BaCuO2Cl (space group Cmcm) by hybrid DFT (HSE06) → calculated least direct gap 3.33 eV, calculated band gap with spin-orbit coupling 2.90 eV
UEuSr₂O₆ (space group P2₁/c) by DFT (r2SCAN) → field gradient Vzz (Sr) -5.80 ×10²¹ V/m², field gradient's asymmetry (Sr) 0.49, quadrupole coupling size (Sr) 42.8 MHz, highest NQR line (Sr) 6.98 MHz